Calculated properties

[vdW-DF-cx] intermetallic Rh3Sn4 [R-3m, No. 166], (11-20)-oriented surface, 10.2-Å-thick slab: density of states within about 0.2 eV of the Fermi energy = 0.576 states/eV per atom
[GGA-PBEsol] Mg2YAu2 [I4/mmm], (100) surface, 8.1 Å film (remark: doubtful): density of states within about 0.2 eV of the Fermi energy = 0.546 states/eV per atom
[GGA-PBEsol] Zr2MoB6 (zirconium molybdenum boride) [P6/mmm, No. 191], (10-10)-oriented surface, 18.6-Å-thick slab: density of states within about 0.2 eV of the Fermi energy = 0.406 states/eV per atom
[r²SCAN] Ru4Ir4Ni [I4/mmm], (110) surface, 11.3 Å film: density of states within about 0.2 eV of the Fermi energy = 1.120 states/eV per atom
[LDA] intermetallic Ni2AgAl3 [P4/mmm, No. 123], (110)-oriented surface, 8.1-Å-thick slab: density of states within about 0.2 eV of the Fermi energy = 0.460 states/eV per atom
[rVV10] AgC2S2O6F6 [P-1, No. 2], sheet, 1-layer: density of states within about 0.2 eV of the Fermi energy = 0.149 states/eV per atom
[r²SCAN] intermetallic Mn2FeAl3 [P4/mmm, No. 123], (101)-oriented surface, 10.8-Å-thick slab: density of states within about 0.2 eV of the Fermi energy = 0.584 states/eV per atom, electron spin polarization in an energy window around E_F = -17.75 %, largest on-site spin moment = 3.860 μB
[r²SCAN] Ti3PdAl2, (100) film, about 10 Å thick ({110} on the underlying tetragonal axes), with Zn for the outermost Al (remark: doubtful): density of states within about 0.2 eV of the Fermi energy = 0.718 states/eV per atom, electron spin polarization in an energy window around E_F = -1.25 %, largest on-site spin moment = 1.194 μB
[GGA-PBEsol] Nb2TiMoC4 [I-4m2]: density of states within about 0.2 eV of the Fermi energy = 0.400 states/eV per atom, Voigt–Reuss–Hill shear modulus = 210.7 GPa, modulus of elasticity (Hill average) = 518.1 GPa, C11 = 692.3 GPa, C12 = 134.6 GPa, C13 = 129.7 GPa
[LDA] IrRh3 [Pmmm]: density of states within about 0.2 eV of the Fermi energy = 1.218 states/eV per atom, avg. Fermi velocity v_F = 4.371 10⁵ m/s
[GGA-PBEsol] TiMoSi4 (titanium molybdenum silicide) [C2/m, No. 12], (001)-oriented surface, 14.1-Å-thick slab: density of states within about 0.2 eV of the Fermi energy = 0.550 states/eV per atom
[rVV10] CuFeSb (copper iron antimonide), (100) film, ~8 Å thick, outermost Cu replaced by Au: density of states within about 0.2 eV of the Fermi energy = 0.686 states/eV per atom, electron spin polarization in an energy window around E_F = -34.31 %, largest on-site spin moment = 2.402 μB
[HSE] IrPd2Te6 (iridium palladium telluride) [P-31m, No. 162], (10-10)-oriented surface, 18.5-Å-thick slab: density of states within about 0.2 eV of the Fermi energy = 0.319 states/eV per atom
[BEEF-vdW] intermetallic Pd5Zn4Al [P4/mmm, No. 123], (110)-oriented surface, 6.6-Å-thick slab: density of states within about 0.2 eV of the Fermi energy = 0.388 states/eV per atom
[HSE] intermetallic KAu3Sn3 [Pmmn, No. 59], (100)-oriented surface, 7.0-Å-thick slab (remark: doubtful: the k-mesh, or the interpolation on it, may be too coarse): density of states within about 0.2 eV of the Fermi energy = 0.285 states/eV per atom
[BEEF-vdW] intermetallic Y5RuAg4 [P4/mmm, No. 123], (101)-oriented surface, 10.3-Å-thick slab: density of states within about 0.2 eV of the Fermi energy = 0.880 states/eV per atom
[vdW-DF2] Ta2NbAsP2 [Amm2, No. 38], (110)-oriented surface, 9.5-Å-thick slab: density of states within about 0.2 eV of the Fermi energy = 0.500 states/eV per atom
[r2SCAN+D3(BJ)] MnV2S6 (manganese vanadium sulfide) [C2/m, No. 12]: density of states within about 0.2 eV of the Fermi energy = 0.535 states/eV per atom, electron spin polarization in an energy window around E_F = 34.96 %, largest on-site spin moment = 3.019 μB
[LDA] Rh2InP (rhodium indium phosphide) [Pmmn, No. 59], (100)-oriented surface, 5.3-Å-thick slab: density of states within about 0.2 eV of the Fermi energy = 0.613 states/eV per atom
[HSE] intermetallic Ti2CoCu [Fm-3m, No. 225], (110)-oriented surface, 4.2-Å-thick slab: density of states within about 0.2 eV of the Fermi energy = 0.644 states/eV per atom
[r²SCAN] intermetallic Sr2Pd2Bi3, (100) film, thickness ≈ 11 Å, indices referred to the ordered cell, Sb substituted for the outermost Bi: density of states within about 0.2 eV of the Fermi energy = 0.274 states/eV per atom
[GGA-PBEsol] intermetallic NbMo [Fd-3m, No. 227], (110)-oriented surface, 9.0-Å-thick slab (remark: doubtful): density of states within about 0.2 eV of the Fermi energy = 0.924 states/eV per atom
[GAM] intermetallic Nb8Mo, (110) film, ~14 Å thick, outermost Nb replaced by Ta: density of states within about 0.2 eV of the Fermi energy = 1.353 states/eV per atom
[HISS] Au2Cu2SnSb [I4mm]: density of states within about 0.2 eV of the Fermi energy = 0.243 states/eV per atom